HgC₈F₁₅ (P1̄) | rev-vdW-DF2 | cell volume per atom 13.8 Å3/atom
YIrGe (Pnma) | r2SCAN | cell volume per atom 18.7 Å3/atom
TmPt (P6₃/mmc) | r2SCAN | elastic shear modulus 43 GPa | Young modulus 114 GPa
LiBaMg₃Te₄I (P2₁3) | r2SCAN+rVV10 | heat of formation -1.25 eV/atom
Ca2Fe2N3 (C2/m) | HSE06 | calculated smallest direct band-gap energy Eg,dir 1.59 eV
CuAuAl2O4 (P-6m2) | the study of doping limits (r2SCAN, against HSE06's band edges) | p-type Fermi-level pinning energy above the valence-band maximum -1.34 eV | n-type Fermi-level limit below EC 1.57 eV
Ho₃Pt (Pnma) | r2SCAN (remark: 4f moments left out; the magnetic order is undecided) | maximum on-site magnetic moment 0.04 μB | magnetization 0.05 T | Fermi-level spin polarization magnitude 16 % | energy by which FM order is favored over the best competing order 3 meV per magnetic atom
orthorhombic caesium lead chloride (Pnma) | r2SCAN+rVV10 | heat of formation -1.83 eV/atom